* tetragonal (P42/nmc) ZrO2 with Dy on 12.5% of the cation sites and compensating vacancies on 3.12% of the O sites, stress-free, one quasi-random Zr28Dy4O62 cell: LDA (remark: not checked against measurements) mean optical permittivity 5.43